- pseudomorphic Si0.5Ge0.5 on Si(001), Ge atom (bonded to 3 Si at 2.40 to 2.55 Å; 2.1 Å from the defect's centre; 7.7 Å into the Si0.5Ge0.5 from the other interface) at a Si vacancy (charge 0; 7.7 Å into the Si0.5Ge0.5 from the interface) in a stack: HSE06 (remark: one small model of the interface) ground-state IAO charge of Ge -0.10 e
- model 2 of the amorphous SiO₂/amorphous InGaZnO₄ heterostructure, Si atom (bonded to 1 F at 1.58 Å and 3 O at 1.62 to 1.64 Å; bonded to the added F; 0.9 Å into the amorphous SiO2 from the interface) at an O vacancy with added 2 F (charge 0; at the interface) in a stack: r2SCAN ΔSCF on HSE06 geometries (remark: atoms' shifts narrowly missed their lab check; one small model of the interface; the frozen core made Si's shifts 12% too large in test molecules) Si 2p binding energy shift with respect to the same atom without the defect 0.61 eV
- amorphous In-Ga-Zn oxide (In:Ga:Zn = 1:1:2), O atom (bonded to 1 Ga and 2 Zn; 3.31 Å from the defect) at an O vacancy (charge +2; the missing O was bonded to 2 Ga and 1 Zn; nearest metals Zn at 2.6 Å, Ga at 2.9 Å, Ga at 3.0 Å, Zn at 3.1 Å and Zn at 3.2 Å): r2SCAN (remark: such values missed their lab check; a learned potential made the glass; includes a lasting rearrangement of the glass) ¹⁷O quadrupolar coupling constant C_Q 4.37 MHz, EFG asymmetry parameter η 0.45
- Ga₇AlAs₈ (F4̄3m, cubic), substitutional Si impurity at the As site (SiAs), ordered alloy, 16e Wyckoff site, 4-fold Ga coordination, average bond length 2.46 Å, defect-favouring growth limit, μ_Si = 0 eV and μ_As = -0.9 eV referenced to the pure elements: r2SCAN with HSE06 band edges + a hydrogenic model with r2SCAN's band mass (remark: not checked against measurements) energy of formation for net charge 0 with the electron chemical potential at the VBM 0.99 eV
- HCl-mediated Zn–S bond scission in the ZnS model cluster Zn(OH)(H₂O)₂-SH in water, explicit solvation by 3 extra waters, 1 molar etchant in preassociated form, bond from metal to entering group formed first: PBE0-D3(BJ)/SMD//B3LYP-D4 (remark: this method missed its lab check; includes the metal's uptake of water; the metal may hold too few waters) reactant-complex free energy at 25 °C, referenced to the free reactants -67.2 kJ mol⁻¹, Gibbs free energy change at 25 °C from the separated reactants to transition state 1 (Zn-Cl bond-forming step) -44.3 kJ mol⁻¹, intermediate free energy referenced to the free reactants (bond not yet broken, entering group other than water bonded to the metal, 25 °C) -82.0 kJ mol⁻¹, Gibbs free energy of TS2 (Zn–S bond cleavage) relative to the separated reactants at 25 °C -17.2 kJ mol⁻¹, relative free energy of the product complex (PC) at 25 °C, with the sum of the isolated reactants set to zero -38.0 kJ mol⁻¹
- amorphous indium zinc oxide with an atomic In:Zn ratio of 5:1, O atom (neighbours In at 2.06 Å (which has 6 O), In at 2.07 Å (5 O), In at 2.13 Å (5 O)), no defects, quench #6, broadening = 1 eV, energy calibrated to expt. ZnO peak: r2SCAN with a full core hole (remark: not checked against measurements; a learned potential made the glass) maximum cross-section σ_max of the 1st of 3 O K-edge absorption peaks 0.88 Mb, σ_peak (O K-edge, 2nd of 3 peaks) 0.76 Mb, O K-edge XAS peak height (absolute cross section, 3rd of 3 peaks) 0.69 Mb
- gaseous WCl5(NHMe), name: pentachloro(methylamido)tungsten: binary-encounter-Bethe (BEB) theory on G0W0 levels//ωB97X-D3(BJ) (remark: not checked against measurements) peak total electron-impact ionisation cross-section 28.0 Å², electron energy at the peak of the ionisation cross section 69 eV
- F on O's site in amorphous Ga-Zn oxide (Ga:Zn = 5:1), at an O site originally bonded to Ga at 1.86 Å, Ga at 1.86 Å, Ga at 1.95 Å: DD-PBE0 (remark: a learned potential made the glass; not checked against measurements; one site in one model; one of its charges may have a lower form) (-/+) thermodynamic transition level below the conduction band edge 0.80 eV
- wurtzite AlN (P6₃mc, hexagonal), O at an interstitial site (Oᵢ), net magnetization 0 μB (q = 0), 1 μB (q = -1): HSE06 (remark: one charge is never the lowest (negative U); the carrier changes its orbital on the way; one vibration describes it poorly; from an extrapolated curve; such barriers missed their lab check, and real ones can be far lower) E_b,n (classical, CC diagram, q = 0 before capture) 0.51 eV, Marcus barrier for conduction-band electron capture by the 0 charge state 0.28 eV, Marcus barrier height for hole trapping at the defect with charge -1 0.01 eV
- ligand-exchange intermediate for WBr₅(g) + AlI₃(g) → WBr₄I(g) + AlBrI₂(g), spin doublet, holding both the reactant bond and the product bond: ωB97X-D3(BJ) relative entropy at 298 K and 1 bar (vs. separated reactants) -188.6 J/(mol K), sum of Hirshfeld charges on the atoms of the first reactant 0.08 e, spin density summed over the first reactant's atoms 0.97
- reaction Ru(Me-amd)2(CO)2* → Ru(Me-amd)(CO)2* + Me-amd* on Ru(10-15) precovered with 1.8 Me-amd per nm², 1.69 nm² cell, Me-amd: N,N'-dimethylacetamidinate: RPBE//rev-vdW-DF2 (remark: the barrier may be far too high, as the path may not begin at the reactant's lowest pose; it binds differently on the clean surface; the top lies below the separated reactants or products) ΔE_a,app (covered − clean), with gas-phase reference states 2.76 eV
- W/Rh(100), single adatom at a close-packed step: PBEsol (remark: the same calculation in r2SCAN+rVV10 missed its lab check on metal adatoms; the adatom is metastable, as it's lower once it enters or rearranges the surface) atomic adsorption energy at the ascending step edge, relative to the free atom (negative if bound) -8.790 eV
- reaction Ni(tmeda)* → Ni* + tmeda* on Al-terminated NiAl(100), tmeda: tetramethylethylenediamine: harmonic transition-state theory on rev-vdW-DF2 (remark: this method missed its lab check on barriers) base-10 logarithm of the forward reaction rate constant in s⁻¹ at 200 °C 5.4, base-10 logarithm of the forward reaction rate constant in s⁻¹ at 300 °C 6.8, base-10 logarithm of the forward reaction rate constant in s⁻¹ at 400 °C 7.9, log10 of the backward rate constant in site⁻¹ s⁻¹ at 300 °C and unit coverages 9.0
- gas-phase dissociative electron attachment e⁻ + BMe2Ph → BMePh + CH3⁻: B2GP-PLYP-D3(BJ)//ωB97X-D3(BJ) (remark: not checked against measurements) thermochemical onset at 0 K 4.38 eV
- hydroxylated m-ZrO₂(1̄11) slab with 4.5 bridge-bonded OH per nm² of surface, Zr atom (bonded to 4 N, and to 2 O of the surface) of intact adsorbed Zr(NEtMe)4, surface coverage 0.75 nm⁻²: HSE06 ΔSCF on r2SCAN+rVV10 geometries (remark: its lab check passed, but had no case like this; its calibration, in a metal, may not carry over; a bond of the surface opens; less sure for a transition metal in a compound) Zr 3d5/2 BE (vs. E_vac of the adsorbate-free surface, one-point calibration to experiment) 185.75 eV
- (011̄2) surface of α-AlF₃ at its pentacoordinate site, ligand transfer F* + NbCl5 → Cl* + NbFCl4, which hands Cl to a top Al atom (originally bonded to 5 F), surface area of 1.92 nm² per cell: ωB97M-V//r2SCAN+rVV10 (remark: not checked against measurements; the ligand ends on another atom) energy of the separated products relative to the separated reactants 0.03 eV
- amorphous gallium zinc oxide with an atomic Ga:Zn ratio of 1:1, Zn atom (bonded to 4 O at 1.93 to 2.03 Å) (the lower in coupling of 2 such), defect-free quenched configuration #4: HSE06 on r2SCAN geometries (remark: such values missed their lab check; a learned potential made the glass; the sign means little, as η is near 1) nuclear quadrupole coupling constant C_Q of ⁶⁷Zn 16.0 MHz
- chlorinated α-Al₂O₃(0001) surface with 5.1 nm⁻² terminal Cl and 5.1 nm⁻² bridging OH, C atom (in C6H18N3Zr; bonded to 3 H and N; one of 6 alike) of the adsorbed product of the step O-H* + Zr(NMe2)4 → O-Zr(NMe2)3* + HNMe2, surface coverage 0.73 nm⁻²: PBEsol ΔSCF on r2SCAN+rVV10 geometries (remark: not checked against measurements; the product may have lower forms) C 1s chemical shift relative to C bonded to 3 H and N in gaseous tetrakis(dimethylamido)zirconium, averaged over 8 such atoms 1.43 eV
- reaction Ir(hfac)(CO)2(g) + 3/4 AlH3(N(CH3)3)(g) → Ir(s) + 3/4 AlH2(hfac)(g) + 1/2 CF3CHO(g) + 3/4 N(CH3)3(g) + 1/8 C2H4(g) + 2 CO(g), hfac: hexafluoroacetylacetonate: rev-vdW-DF2 (remark: this method missed its lab check, putting depositions too far uphill) electronic energy change of the reaction, ΔE 0.63 eV, Gibbs free energy change at 200 °C for gaseous reactants and products each at 1 bar -1.27 eV, Gibbs free energy change at 300 °C for gaseous reactants and products each at 1 bar -1.64 eV, Gibbs free energy change at 400 °C for gaseous reactants and products each at 1 bar -2.00 eV
- Ta (P4₂/mnm, tetragonal), H at an interstitial site (Hᵢ), additional low-lying site, H in 4-fold Ta coordination, offset by 1.87 Å from the nearest unrelaxed Ta position: r2SCAN+rVV10 on rescaled r2SCAN geometries (remark: not checked against measurements) ΔE without ZPE vs. the lowest-energy r2SCAN site (H next to 4 Ta) 0.13 eV
- porous methylated silica glass (SiCOH) containing two CH3 groups per three Si (modeled by Si₂₇C₁₈O₄₅H₅₄), reaction Si-CH3 + H2S → Si-SH + CH4 of one molecule with one Si-CH3 bond, representative scissile bond of 1.84 Å, attacked Si center bearing 3 O and 1 C, departing C bearing 3 H and 1 Si, angled 110°, 111° and 111° from that bond: PBE0-D3(BJ) on r2SCAN+rVV10 geometries (remark: the same calculation in r2SCAN+rVV10 missed its lab check on reaction energies; the glass is a bond-switching model) reaction energy (relative to the gas-phase molecule and pristine glass, by-product in the gas phase, negative if exothermic) -0.64 eV
- a-InGaZnO (In:Ga:Zn = 1:1:4), O atom (bonded to 3 Zn; 3.13 Å from the defect) at an O vacancy with one H 3.8 Å away (charge -1; as H on metal; the missing O was bonded to 1 In, 1 Ga and 2 Zn; the metals nearest to the vacant site are Zn at 1.6 Å, In at 1.6 Å, Zn at 2.1 Å, Zn at 2.4 Å and Ga at 2.9 Å): LAK on r2SCAN geometries (remark: such values missed their lab check; a learned potential made the glass; it may ionize in a larger cell; metals trap two of the electrons, and in HSE06 such forms are almost never as stable as charge +1) ¹⁷O quadrupolar coupling constant C_Q 3.03 MHz
- A-La₂O₃, substitutional Co impurity at the La site (CoLa), net magnetization 6 μB (q = +2), 5 μB (q = +1): DD-r2SCAN (remark: the same atoms are lower as another defect; the spin is unsure; such values missed their lab check) vertical emission energy for radiative electron capture at charge state +2 3.67 eV, vertical optical transition energy for electron ionization at q = +1 5.95 eV
- wurtzite Al₀.₇₅Sc₀.₂₅N with 4.17% Si on the cation sublattice and 4.17% C on the anion sublattice, σ = 0, Al₃₄Sc₁₂Si₂C₂N₄₆ SQS (one configuration), homogeneous P reversal, wurtzite → h-BN-like → inverted wurtzite: HSE06 on r2SCAN+rVV10 geometries (remark: not checked against measurements) ferroelectric switching barrier 146.7 meV per formula unit
- Zr/V(110), single adatom at a close-packed step: PBEsol (remark: the same calculation in r2SCAN+rVV10 missed its lab check on barriers) hopping activation energy on the upper side of the step, on the terrace 0.106 eV, edge-diffusion activation barrier at the lower step edge (hop mechanism) 0.205 eV, downhill hopping barrier across the step, from the upper edge 1.214 eV, step-edge (Ehrlich–Schwoebel) barrier for interlayer hopping, descent saddle minus terrace saddle 1.257 eV, step-down diffusion barrier via atomic exchange, relative to the upper-edge site 0.351 eV, Ehrlich–Schwöbel barrier via atomic exchange (saddle-point energy at the step minus that on the terrace) 0.394 eV
- hydroxylated anatase TiO₂(001) surface (4.7 terminal OH/nm²), O atom (in C9H21O6Ti; bonded to C and Ti; accepting an H bond from O; one of 3 alike) of the adsorbed product of the step O-Ti(OiPr)3* + O3 → O-Ti(OiPr)2(OCMe2-OOOH)* (earlier: Ti(OiPr)4 binds at O-H and loses OiPr as iPrOH), surface coverage 0.78 nm⁻²: PBEsol ΔSCF on r2SCAN+rVV10 geometries (remark: not checked against measurements; the real surface's full reconstruction is left out; the product may have lower forms) oxygen 1s core-level binding-energy shift relative to O bonded to C and Ti in gaseous Ti(OiPr)4 -0.08 eV
- InGaZnO₄ in a low-density amorphous state at 4.75 g/cm³, In atom (bonded to 5 O; 3.94 Å from the defect) at an O vacancy holding one H (charge -1; as H on metal; the missing O was bonded to 2 In, 1 Ga and 1 Zn; nearest metals In at 1.7 Å, Ga at 2.0 Å, In at 2.4 Å, Zn at 2.7 Å and Zn at 3.4 Å): LAK on r2SCAN geometries (remark: such values missed their lab check, which had only other elements; a learned potential made the glass; it may ionize in a larger cell; metals trap two of the electrons, and in HSE06 such forms are almost never as stable as charge +1) ¹¹⁵In quadrupolar coupling constant C_Q -199 MHz
- O vacancy near the interface of Hf₀.₅Zr₀.₅O₂ on SiO₂ on Si(001), 0.2 Å into the Si from interface 4, the lower (001) face of Si against SiO2, at a site bonded to 2 Si: HSE06 (remark: one site in one model) M_tot (spin) for charge state -1 1 μB, minimum Si–Si distance across the vacancy (q = -1) 5.34 angstrom, maximum on-site spin moment from Hirshfeld partitioning, on Si, charge state -1 0.53 μB
- orthorhombic Hf0.5Zr0.5O2(100) on amorphous SiO2, Zr atom (bonded to 6 O at 2.04 to 2.28 Å; 3.8 Å from the defect's centre; 1.4 Å into the orthorhombic Hf0.5Zr0.5O2 from the interface) at an O vacancy with added H (charge +3; 1.4 Å into the amorphous SiO2 from the interface) in a stack: PBEsol ΔSCF on HSE06 geometries (remark: atoms' shifts narrowly missed their lab check; one small model of the interface; the alloy is an ordered stand-in; includes a wider rearrangement of the stack; atoms move off their sites; the passivant doesn't stay bonded at the defect) Zr 3d XPS shift relative to the mean line of pristine orthorhombic Hf₀.₅Zr₀.₅O₂ 0.82 eV, initial-state effect on the Zr 3d core-level shift relative to the mean Zr 3d line of defect-free orthorhombic Hf₀.₅Zr₀.₅O₂ 0.72 eV, final-state binding-energy shift ΔE_final of Zr 3d w.r.t. the interior average of defect-free o-phase Hf₀.₅Zr₀.₅O₂ 0.10 eV
- GaN/Si₃N₄ heterostructure formed on the polar surfaces of GaN, N atom (bonded to 4 Ga at 1.93 to 1.97 Å; 3.2 Å from the defect's centre; 5.9 Å into the GaN from the interface at the N face (000-1) of GaN) at an N vacancy (charge -1; 6.0 Å into the GaN from the interface at the N face (000-1) of GaN) in a stack: HSE06 ΔSCF (remark: atoms' shifts narrowly missed their lab check; one small model of the interface) ΔBE(N 1s) vs. the interior average of defect-free GaN -0.57 eV
- C-type Sc₂O₃, substitutional N impurity at the O site (NO), charge -1, C1 symmetry, local vibrational mode: the only one: r2SCAN (remark: its lab check passed, but had no case like this; may lie within the host's longitudinal optical band) harmonic ¹⁴N → ¹⁵N isotope shift for the defect N atom -13.8 1/cm
- extra oxygen atom in an interstitial position near the SiO₂/SiC(112̄0) boundary (4H polytype), in 4H-SiC at 7.4 Å from interface 2, charge-dependent bonding: 1 C + 1 Si (0), 4 Si (-2): HISS (remark: one site in one model; a metastable level in HSE06; the same calculation in HSE06 missed its lab check) thermodynamic transition level ε(-1/-2) relative to the 4H-SiC valence band maximum 1.95 eV